DFT results

We ran DFT-LDA on manganese rhodium cobalt germanide (MnRhCoGe) (F-43m) (-1% strain applied along the [111] axis) and found that its electronic density of states near the Fermi level (within about 0.2 eV) is 0.390 states/eV per atom, its Fermi velocity averaged over the Fermi surface is 4.540 10⁵ m/s, its near-EF spin polarization is 30.52 %, its maximum site-projected spin moment is 3.252 Bohr magnetons, its magnetocrystalline anisotropy energy (positive for an easy axis) is -0.012 meV per atom and its uniaxial magnetocrystalline anisotropy constant Ku (positive for easy axis) is -0.159 MJ/m³.